Calculations on β-TeO3 with derived from diffusion Monte Carlo on cohesion (with LDA's fixed nodes) and from the RPA on formation and cohesion (on r2SCAN's orbitals) yield a shortfall of the RPA's cohesive energy of -0.10 eV per atom.
With r2SCAN, we obtain for Nb2CuLaO7 (No. 119) a calculated band gap of 0.0 eV.
With r2SCAN, we obtain for La2SiO2 (I4/mmm) a net magnetic moment of 0.0 μB per atom.
With r2SCAN, we obtain for KSbS2 (No. 15) a bulk modulus of 19 GPa.
With r2SCAN, from the Fermi surface, we obtain for Pr2Fe3CoGe4 (P-4m2) a mean plasma frequency of 1.96 eV.
With r2SCAN, we obtain for Y2CoC (Cmcm) (remark: the magnetic order is undecided) a net magnetic moment of 0.0 μB per atom.
With PBEsol+DMFT at 600 K with a fixed double counting, we obtain for LaNi2P2 (I4/mmm) (double counting: fixed, kelvin: 600) a magnetic ions' share of the states at the poorer edge of the gap by DMFT, taken as 0 if there is no gap or a wide band sets it of 0.00 %.
With derived from the RPA on the spins' coupling (on r2SCAN+U's orbitals), we obtain for MoNa3O4 (No. 31) a lead of the best antiparallel order over parallel spins by the RPA of 1 meV per magnetic atom.
With r2SCAN, we obtain for GaTiMn2 (No. 123) a net magnetic moment of 0.9 μB per atom.
Calculations on V2CuO6 (No. 2) with r2SCAN+U yield a density of 3.96 g/cm³ and an energy above competing phases of -4 meV/atom.
With PBEsol+DMFT at 600 K, we obtain for Mn4OF6 (P42/nmc) a magnetic ions' share of the states at the poorer edge of that gap of 0.00 %.
In the lab, CuWO4 (P-1) shows a bulk modulus of 139 GPa. Calculations on triclinic CuWO4 (P-1) with r2SCAN yield a bulk modulus of 117 GPa.